compound	space group	system	theory	remark	result
Be_Ru in a-Ru$_{50}$Zr$_{50}$	-	mean over sites	RPBE on r²SCAN geometries	not checked against measurements; a learned potential made the glass	substitution energy relative to bulk Be and bulk Ru 0.33 eV
cleavage of the Si-N bond in Si(OH)$_2$F-NHSiH$_3$ (Si3N4 cluster model) by aqueous F⁻ in the presence of NH$_4$⁺	-	3 further explicit waters, etchant at 1 mol/L, its parts already together, associative path	ωB97M-V/SMD//B3LYP-D4	this method missed its lab check; the change with temperature is unreliable; ωB97M-V's Si-N barriers are far below those from measured etch rates	Gibbs free energy barrier at 80 °C (largest rise from the reactants or any preceding minimum) 37.5 kJ/mol; decadic logarithm of the Eyring–Polanyi rate per bond in s⁻¹ at 80 °C with the pre-formed etchant complex at 1 mol dm⁻³ 7.3
Pca2₁ ZrO$_2$ with 6.25% Na on cation sites, compensated by vacancies on 4.69% of O sites	-	stress-free, one quasi-random Zr30Na2O61 cell	r²SCAN+rVV10	-	effective coordination number of sodium 5.3; average bond distance of Na to its bonded neighbors 2.349 Å; effective coordination number of zirconium 6.5; average bond distance of Zr to its bonded neighbors 2.134 Å; effective coordination number of oxygen 3.3; average bond distance of O to its bonded neighbors 2.138 Å
4H-SiC	-	Fe on the Si site, on the hexagonal site of Si, net spin 3 μB at charge +1 and 4 μB at charge 0	HSE06	the spin is unsure; such values missed their lab check	full width at half maximum of the emission band at 0 K for electron capture at charge +1 0.37 eV
monoclinic HfO$_2$	P2$_1$/c	Sn on the Hf site neighboring Nb on the Hf site, in its lowest form at each charge	DD-r²SCAN	not checked against measurements	relaxation volume ΔV$_{rel}$ of the -2 charge state, Fermi energy at the valence band edge 14.8 Å^3; relaxation volume for q = -2, E$_F$ at the CBM 12.3 Å^3
the reaction cod* + O* → cyclo[CH2CH2CHCHCH2CHCHCH]* + OH* on Pt(111)	-	cod: 1,5-cyclooctadiene	rev-vdW-DF2	-	length of the breaking C-H bond in the transition state 1.32 Å; d(H–O) at the transition state for the incipient bond 1.25 Å; modulus of the imaginary harmonic frequency of the transition structure on a rigid slab 1047 cm^-1; q$_{ads}$(TS), net Bader charge -0.36 e; change in forward activation energy on including zero-point energy -0.13 eV
bulk GaN (P63mc) in which antimony occupies 6.25% of the nitrogen positions (impurity density 2.7×10²¹ cm⁻³)	-	periodic array of neutral dopants, at the undoped r2SCAN lattice, no spin-orbit coupling	HSE06 on r²SCAN geometries	not checked against measurements; the valence band edge is ill-defined	theoretical mean energy of the third-lowest Sb p level in the gap (above the valence band edge) 1.83 eV; theoretical bottom of the third-lowest Sb p level in the gap (above the valence band edge) 1.82 eV; theoretical top of the third-lowest Sb p level in the gap (above the valence band edge) 1.84 eV; filling of the third-lowest Sb p level in the gap 100 %; share on Sb of the third-lowest Sb p level in the gap 44 %
amorphous SiOCN with 11% H (modelled as Si40O40N18C10H14)	-	reaction Si-O + CH3OH → Si-OCH3 + H-O of one molecule with one Si-O bond, at one 1.63 Å bond picked for a low transition state, with the attacked Si bonded to 4 O, and the leaving O to 2 Si at an angle of 144° to the bond	transition-state theory on r²SCAN+rVV10	not checked against measurements; the glass is a bond-switching model; may be several orders of magnitude too high; no tunnelling or back reaction	log10 of the reaction rate constant k in s⁻¹ at 25 °C, starting from the molecular precursor state beside the bond -0.4; log₁₀ k$_{eff}$ (effective rate per bond in s⁻¹, equilibrium with 1 bar gas, 25 °C) -0.4
a-InZnO (In:Zn = 1:1)	-	Zn atom (bonded to 3 O; to 4 O without the defect; 2.39 Å from the defect) at an O vacancy (charge +2; the missing O was bonded to 1 In and 2 Zn; nearest metals Zn at 2.0 Å, In at 2.1 Å, Zn at 2.4 Å, Zn at 3.4 Å and Zn at 3.4 Å)	LAK on r²SCAN geometries	such values missed their lab check; a learned potential made the glass; includes a lasting rearrangement of the glass	⁶⁷Zn C_Q 57.5 MHz
clean rutile TiO$_2$(110)	-	ordered monolayer of the alcohol C12H26O (R-OH → RO* + H*, R = dodecyl, H* on a surface anion), 2.61 molecules per nm², 1 per cell	rev-vdW-DF2	this kind of calculation missed its lab check; sensitive to the slab's thickness	film thickness from the topmost atom of the uncoated substrate to the topmost atom of the monolayer, ignoring hydrogen 7.7 Å
solid In2(C4H11OSi)2(CH2SiMe3)4 (C4H11OSi has SMILES C[Si](C)(C)C[O-], CH2SiMe3 has SMILES C[Si](C)(C)[CH2-])	-	molecular crystal, space group P-1, 2 formula units per primitive cell, hypothetical packing copied from the Ga analogue	r²SCAN+rVV10//rev-vdW-DF2	the same calculation in rev-vdW-DF2 missed its lab check on differences between like compounds; melting and decomposition are ignored; a very soft mode may overstate the entropy and pressure	decadic logarithm of the saturation pressure p$_{sat}$ in Pa at 25 °C -6.7; decadic logarithm of the saturation pressure p$_{sat}$ in Pa at 125 °C 0.3; decadic logarithm of the saturation pressure p$_{sat}$ in Pa at 175 °C 2.6; decadic logarithm of the saturation pressure p$_{sat}$ in Pa at 225 °C 4.4; temperature giving 1 Torr saturation vapor pressure over the solid 437 K
β-Si$_3$N$_4$(0001) with 6.0 OH and 6.0 NH per nm², after adsorbing 4.0 HF per nm²	-	1.50 nm² cell	r²SCAN+rVV10	a rebuilt layer, which a real surface needn't reach; from a provisional projection; the starting surface has a lower form	pre-modification mean ICOHP of the back bonds to N that survive, at surface Si that becomes bonded to 1 added F -8.11 eV; post-modification mean ICOHP of surviving back bonds to N at surface Si bonded to 1 added F -8.40 eV